Computed values

compound; system; functional; remark; total electron-impact ionization cross section Q_ion(500 eV) [Å²]; total electron-impact ionization cross section Q_ion(1000 eV) [Å²]
gaseous F2; name: fluorine; binary-encounter-Bethe (BEB) theory on Hartree-Fock orbitals with an ωB97M-V threshold; not checked against measurements; 1.58; 1.02
gaseous TeF6; name: tellurium hexafluoride; binary-encounter-Bethe (BEB) theory on Hartree-Fock orbitals with an ωB97M-V threshold; "not checked against measurements; its ionization threshold is unsure"; 5.40; 3.48
gaseous TaF5; name: tantalum pentafluoride; binary-encounter-Bethe (BEB) theory on Hartree-Fock orbitals with an ωB97M-V threshold; "not checked against measurements; Hartree-Fock's electronic state may differ from DFT's"; 5.01; 3.23
gaseous SF6; name: sulfur hexafluoride; binary-encounter-Bethe (BEB) theory on Hartree-Fock orbitals with an ωB97M-V threshold; "not checked against measurements; its ionization threshold is unsure"; 5.17; 3.35